{"compound": "orthorhombic SnPtRuMg", "space_group": "Pmmm", "method": "DFT-r2SCAN", "net magnetization [μ_B/atom]": 0.03}
{"compound": "hexagonal BiBa2Na2Sb", "space_group": "P-6m2", "method": "r2SCAN+rVV10", "V/N [Å³ per atom]": 35.2}
{"compound": "tetragonal BiIn2Mg", "space_group": "P4/mmm", "method": "r2SCAN+rVV10", "electron occupation of the 5s subshell per indium atom": 1.4, "occupied In 5s band center relative to the Fermi level [eV]": -4.83, "electron occupation of the 5p subshell per indium atom": 2.0, "electron occupation of the 6s subshell per bismuth atom": 1.8, "occupied Bi 6s band center relative to the Fermi level [eV]": -10.88, "electron occupation of the 6p subshell per bismuth atom": 3.6}
{"compound": "triclinic AgMo3O16P3", "space_group": "P-1", "method": "r2SCAN+U", "energy above the ground-state hull [meV atom⁻¹]": 12, "mass per unit volume [g/cm³]": 4.06}